Formula  Space group  Case  Functional  Remark  Result
Ba2Ag  -  (100) surface slab, around 12 angstroms thick, outermost silver swapped out for cadmium  TM  -  DOS near E_F (about ±0.2 eV) 1.173 states/eV per atom
monoclinic Pt5Al  C2/m  -  DFT (LDA)  -  DOS near E_F (about ±0.2 eV) 0.821 states/eV per atom
Heusler YAu2In (110)  Fm-3m  7.3 Å thick film  DFT (LDA)  -  DOS near E_F (about ±0.2 eV) 0.493 states/eV per atom
tetragonal ScFeC2 (100)  P4/nmm  9.9 Å thick film  DFT (LDA)  -  DOS near E_F (about ±0.2 eV) 0.594 states/eV per atom; spin polarization around the Fermi energy -34.94 %; largest on-site spin moment 2.277 μ_B
CoNi2  -  (001) film, about 12 Å thick ({111} on the underlying cubic axes), with Pt for the outermost Ni  DFT-PBEsol  -  DOS near E_F (about ±0.2 eV) 1.093 states/eV per atom; spin polarization around the Fermi energy -69.12 %; largest on-site spin moment 1.843 μ_B
FeSb2  Pnnm  (010) surface, 16.1 Å film  DFT-PBEsol  doubtful  DOS near E_F (about ±0.2 eV) 0.667 states/eV per atom
orthorhombic Sc3Cu (010)  Immm  7.1 Å thick film  hybrid DFT (HSE06)  -  DOS near E_F (about ±0.2 eV) 0.944 states/eV per atom
monoclinic Sc2Cu2Zn3 (100)  C2/m  12.5 Å thick film  DFT (LDA)  -  DOS near E_F (about ±0.2 eV) 0.743 states/eV per atom
monoclinic W5Mo (100)  C2/m  14.2 Å thick film  DFT (r2SCAN)  -  DOS near E_F (about ±0.2 eV) 0.661 states/eV per atom
tetragonal MoPt3Cu2  P4/mmm  -  DFT (r2SCAN)  -  DOS near E_F (about ±0.2 eV) 0.580 states/eV per atom
tetragonal CaScPt2Al (100)  I-4m2  6.2 Å thick film  rev-vdW-DF2  -  DOS near E_F (about ±0.2 eV) 0.553 states/eV per atom
Nb  Fd-3m  -  hybrid DFT (HSE06)  -  DOS near E_F (about ±0.2 eV) 0.829 states/eV per atom
IrSn2  -  (311) film, about 8 Å thick, with Ga for the outermost Sn  DFT-PBEsol  -  DOS near E_F (about ±0.2 eV) 0.592 states/eV per atom
tetragonal ordered CuS0.5Te0.5 (110)  I-42d  5.8 Å thick film  BEEF-vdW  -  DOS near E_F (about ±0.2 eV) 0.765 states/eV per atom
LaYAuZn  P4mm  (110) surface, 10.2 Å film  SCAN+rVV10  -  DOS near E_F (about ±0.2 eV) 0.729 states/eV per atom
hexagonal Sc6FeSe2  P-62m  -  DFT (LDA)  -  DOS near E_F (about ±0.2 eV) 1.092 states/eV per atom